Computed values

Calculations on the reaction C6H18NSi2* → CH3* + C5H15NSi2* at a full inhibitor layer of hexamethyldisilazane (bound by SiMe3(NHSiMe3) → Si2C6H18N* + ½ H2; 1.7 per nm²) on bare TiN(100) (1.78 nm² cell) with optB88-vdW//r²SCAN+rVV10 (remark: r2SCAN+rVV10 missed its lab check on layers' densities and losses; the products may lie far above their lowest places) yield an E_rxn, adsorbed final state of 0.92 eV. Calculations on the reaction O-H* + LaCp3 → O-La(C5H5)2* + CpH (LaCp3 = tris(cyclopentadienyl)lanthanum) at a full inhibitor layer of aniline (bound by aniline + OH* → C6H6N* + H2O; 4.2 per nm²), less one molecule per cell, on a-HfO2 (6.7 OH/nm²) (1.19 nm² cell) with optB88-vdW//r²SCAN+rVV10 (remark: not checked against measurements; a surface atom is drawn up, over an unknown barrier; one patch of a glass that a learned potential made) yield a reaction energy before product desorption, relative to the separated reactants of 0.02 eV and a ΔE_r for non-interacting reactants going to non-interacting products of -0.11 eV. Calculations on the reaction O-H* + Ta(NtBu)(NMe2)3 → O-Ta(NtBu)(NMe2)2* + HNMe2 (Ta(NtBu)(NMe2)3 = (tert-butylimido)tris(dimethylamido)tantalum) at a full inhibitor layer of (dimethylamino)trimethylsilane (bound by SiMe3(NMe2) + H* → SiC3H9* + C2H7N; 2.8 per nm²), less one molecule per cell, on a-SiO2 (4.1 OH/nm²) (1.45 nm² cell) with r²SCAN+rVV10 (remark: not checked against measurements; one patch of a glass that a learned potential made; the slab has a lower form) yield a reaction energy before product desorption, relative to the separated reactants of -1.64 eV and a ΔE_r for non-interacting reactants going to non-interacting products of -0.88 eV.